Computed values

r2SCAN+rVV10 predicts that a neutral Pb vacancy in NaPb2BiSe4 (C2/m) has a change in net magnetic moment per vacancy of 0.00 Bohr magnetons.
r2SCAN+rVV10 predicts that neutral V_Ag in tetragonal AgInSe2 has a change in net magnetic moment per vacancy of 0.00 Bohr magnetons.
r2SCAN meta-GGA predicts that a neutral N vacancy in Ba2LaCeTi2N6 (P21) has a change in net magnetic moment per vacancy of 0.95 Bohr magnetons.
r2SCAN meta-GGA predicts that neutral V_Tb in TbCuAuAs2 (P3m1) (remark: 4f moments left out) has a change in net magnetic moment per vacancy of 0.00 Bohr magnetons.
DFT (PBEsol) predicts that neutral V_O in CsBa6Zr7O21 (R-3) has a change in net magnetic moment per vacancy of 0.00 Bohr magnetons.
r2SCAN meta-GGA predicts that a neutral N vacancy in MnSiN2 (Pna21) has a change in net magnetic moment per vacancy of 1 Bohr magnetons.
r2SCAN+rVV10 gives neutral V_Te in Li2Mg2GeTe (R-3m) a change in net magnetic moment per vacancy of 0.00 Bohr magnetons.
r2SCAN+U predicts that a neutral O vacancy in Mg3MnO4 (I4/mmm) has a change in net magnetic moment per vacancy of 0.00 Bohr magnetons.
r2SCAN+rVV10 predicts that neutral V_Te in Ag2MgSnTe4 (I-42m) has a change in net magnetic moment per vacancy of 0.00 Bohr magnetons.
r2SCAN meta-GGA predicts that neutral V_O in cubic pyrochlore Tb2Ge2O7 (remark: 4f moments left out) has a change in net magnetic moment per vacancy of 0.00 Bohr magnetons.
r2SCAN meta-GGA gives neutral V_O in BiAlO4 (I4_1md) a change in net magnetic moment per vacancy of 0.00 Bohr magnetons.
r2SCAN meta-GGA gives neutral V_N in U2SbN2 (I4/mmm) a change in net magnetic moment per vacancy of 2.96 Bohr magnetons.
r2SCAN+rVV10 predicts that neutral V_Se in MgCdZn2Se4 (I-42m) has a change in net magnetic moment per vacancy of 0.00 Bohr magnetons.
r2SCAN meta-GGA predicts that neutral V_Al in Al32AsP31 (P-43m) has a change in net magnetic moment per vacancy of 3 Bohr magnetons.
r2SCAN meta-GGA predicts that a neutral Ag vacancy in K3AgHgSb2 (Pc) has a change in net magnetic moment per vacancy of 1 Bohr magnetons.
r2SCAN meta-GGA predicts that a neutral N vacancy in WC-type NbN (P-6m2) has a change in net magnetic moment per vacancy of 0.00 Bohr magnetons.
r2SCAN meta-GGA gives neutral Va_N in TiVRe10N6 (P3m1) a change in net magnetic moment per vacancy of 0.00 Bohr magnetons.
r2SCAN meta-GGA predicts that neutral V_Cd in BaCd4Al12S21 (Fmm2) has a change in net magnetic moment per vacancy of 0.00 Bohr magnetons.
r2SCAN+rVV10 gives neutral V_Te in MgMoTeO6 (P2_12_12) a change in net magnetic moment per vacancy of 2 Bohr magnetons.
DFT (PBEsol) gives neutral V_O in KBa12Sr3Ir8Ta8O48 (F-43m) a change in net magnetic moment per vacancy of 0.00 Bohr magnetons.
r2SCAN meta-GGA gives a neutral O vacancy in Sr2AlNbO6 (Fm-3m) a change in net magnetic moment per vacancy of 0.00 Bohr magnetons.
r2SCAN meta-GGA predicts that neutral V_N in MgAl2SiN4 (Pc) has a change in net magnetic moment per vacancy of 1 Bohr magnetons.
r2SCAN+rVV10 predicts that neutral V_Te in Sr9Bi2Te6 (Cmc2_1) has a change in net magnetic moment per vacancy of 0.00 Bohr magnetons.
r2SCAN meta-GGA predicts that a neutral O vacancy in BaSr3Ga2Nb2O12 (P42/mcm) has a change in net magnetic moment per vacancy of 0.00 Bohr magnetons.